DFT results

formula	symmetry	case	theory	remark	result
surface reaction TaF5(ads) + AlH2(ads) → TaF4(ads) + AlH2F(ads) on Al-terminated Al3Ta(110)	-	-	harmonic transition-state theory on rev-vdW-DF2	this method missed its lab check on barriers	common logarithm of the rate constant of the forward reaction in s⁻¹ per site, at 200 °C and unit coverages 12.1; common logarithm of the rate constant of the forward reaction in s⁻¹ per site, at 300 °C and unit coverages 12.2; common logarithm of the rate constant of the forward reaction in s⁻¹ per site, at 400 °C and unit coverages 12.3; log10(k_rev/s⁻¹) at 300 °C, per site at unit coverages 5.0
bare RuAl(110) surface	-	surface Ru atom (bonded to H, 6 Al and 4 Ru, and to 2 Si of the adsorbate; 0.2 Å above the adsorbate-free surface's top heavy atom) beside reacted trisilylamine (split into H4NSi3 (on Al and Ru) and 5 × H (on Ru)), coverage 1.00 per nm²	r2SCAN+rVV10	other products may be lower	longest Ru–Si bond length to the adsorbate 2.66 Å
low-density a-InGaZnO4 (ρ = 4.75 g/cm³)	-	O atom (bonded to 2 In, 1 Ga and 1 Zn at 1.88 to 2.28 Å), defect-free, quenched sample 7	r2SCAN with semicore states	such values missed their lab check; a learned potential made the glass	electric quadrupole coupling constant C_Q of the O-17 nucleus 2.64 MHz
ferroelectric orthorhombic HfO2	-	N at the O position neighboring an O monovacancy, in its lowest form at each charge	HSE06 hybrid DFT	the supercell may bias an open shell's anisotropy; not checked against measurements	minimum principal component of the elastic dipole tensor for q = 0 (positive = expansive) -3.5 eV; median of the three elastic dipole tensor eigenvalues for the defect with charge 0 (positive when the crystal tends to expand) 0.9 eV; maximum eigenvalue of the elastic dipole tensor Pij for q = 0 (positive = expansive) 4.6 eV
polar orthorhombic (Pca21) HfO2 with Al on 6.25% of the cation sites and compensating vacancies on 1.56% of the O sites	-	(111) film at +1% biaxial strain, one quasi-random Hf30Al2O63 cell	r2SCAN+rVV10	-	mass density ρ 10.045 g/cm³; effective polar phonon frequency 288 1/cm
gas-phase dissociative ionization e⁻ + SnF4(OMe2) → SnF4⁺ + Me2O + 2 e⁻	-	-	PBE0-D3(BJ)//ωB97X-D3(BJ)	not checked against measurements	Eth (thermochemical, 0 K) 14.67 eV
gaseous SeO2Br2⁻	-	doublet, anion of: dibromodioxoselenium	ωB97X-D3(BJ)	-	zero-point energy EZP 0.203 eV; lowest harmonic frequency 50 1/cm; highest harmonic frequency 1005 1/cm
beta-Ga2O3	C2/m	Ca on Ga's site, in its lowest form at each charge	HSE06 hybrid DFT	the supercell may bias an open shell's anisotropy; not checked against measurements	minimum principal component of the elastic dipole tensor for q = 0 (positive = expansive) 12.1 eV; median of the three elastic dipole tensor eigenvalues for the defect with charge 0 (positive when the crystal tends to expand) 15.8 eV; maximum eigenvalue of the elastic dipole tensor Pij for q = 0 (positive = expansive) 17.9 eV
amorphous 4:2:3 indium-gallium-zinc oxide	-	O atom (bonded to 2 In and 2 Zn at 1.92 to 2.53 Å), defect-free, quenched sample 4	HSE06 on r2SCAN geometries	such values missed their lab check; a learned potential made the glass	electric quadrupole coupling constant C_Q of the O-17 nucleus 3.58 MHz
clean Ni(100) surface after uptake of 12.5 S atoms/nm²	-	0.96 nm² cell	rev-vdW-DF2//r2SCAN+rVV10	a rebuilt layer, which a real surface needn't reach; its electronic state is in doubt; r2SCAN+rVV10 missed its lab check on level shifts; this coverage is unstable against its neighbours, or a lower structure was missed	φ 5.43 eV; work function change upon surface modification 0.24 eV
Gd/Ta co-substituted Pca2₁ ZrO2 (Gd on 6.25% of cation sites, Ta on 6.25% of cation sites)	-	stress-free, one quasi-random Zr28Gd2Ta2O64 cell, uniform polarization reversal through the tetragonal structure	r2SCAN+rVV10	this method missed its lab check; probably an upper bound; real films switch at far lower fields	theoretical intrinsic coercivity from the steepest slope of the polarization-reversal path, forward 10.1 MV/cm; backward intrinsic coercive field (maximum-slope estimate from the switching path) 8.8 MV/cm
rearranged a-Si3N4 slab with NH2 and NH species	-	one impact of a neutral 15 eV Ar atom, incident along the normal, aimed at a point 0.1 Å from the highest Si atom, on a line that passes 0.60 Å from H 0.7 Å above the top and 0.66 Å from N at the top, slab at 0 K	r2SCAN molecular dynamics	the total energy wasn't well conserved; one trajectory, not a mean; a learned potential made the glass	largest kinetic energy acquired by a recoiling Si atom of the target 0.77 eV; largest kinetic energy acquired by a recoiling N atom of the target 6.52 eV; largest kinetic energy acquired by a recoiling H atom of the target 0.82 eV